When tetragonal LaTiSc2O6 (space group I-42m, #121) is calculated with DFT-PBE, the volume is 12.4 Å³/atom.